Simulation summary

According to RPBE-D3//r2SCAN+rVV10, NH₂ on an initially clean (10-10) surface of AlN (molecular adsorption, coverage 1.08 nm⁻²) (remark: not checked against measurements) has an adsorption energy E_ads (negative = exothermic) of -2.55 eV.